Calculated properties

ωB97X-D3(BJ) predicts that the TS of the oxidative addition Rh(CH2CHCH2)(CO)2(g) + N2H4(g) → Rh(CH2CHCH2)(NH2)2(CO)2(g) (singlet path) (remark: spin-contaminated) has a N-N distance (breaking bond) of 2.01 Å, a N-N Mayer bond order (breaking bond) of 0.57, a Rh-N distance (shorter forming bond) of 2.00 Å, a Rh-N Mayer bond order (shorter forming bond) of 0.64, a Rh-N distance (longer forming bond) of 2.23 Å and a Rh-N Mayer bond order (longer forming bond) of 0.53.